{"formula": "one F atom on free-standing graphene with a divacancy whose 4 rim atoms are replaced by N", "xc": "transition-state theory on RPBE-D3(0) on r2SCAN+rVV10 geometries", "remark": "not checked against measurements; the atom probably desorbs more easily than it passes; rough, by a factor of ten or more; no tunnelling", "log_10[k(25 °C)/s⁻¹] for crossing the sheet-penetration barrier from the site where it lands": -25.7, "log_10[k(400 °C)/s⁻¹] for crossing the sheet-penetration barrier from the site where it lands": -4.4}
{"formula": "one Br guest atom on free-standing monolayer h-BN containing a four-atom pore (one N site and its three neighbours) whose 6 rim atoms each bear one H", "xc": "transition-state theory on rev-vdW-DF2 on r2SCAN+rVV10 geometries", "remark": "not checked against measurements; the atom probably desorbs more easily than it passes; rough, by a factor of ten or more; no tunnelling", "log_10[k(25 °C)/s⁻¹] for crossing the sheet-penetration barrier from the site where it lands": -17.2, "log_10[k(400 °C)/s⁻¹] for crossing the sheet-penetration barrier from the site where it lands": -1.3}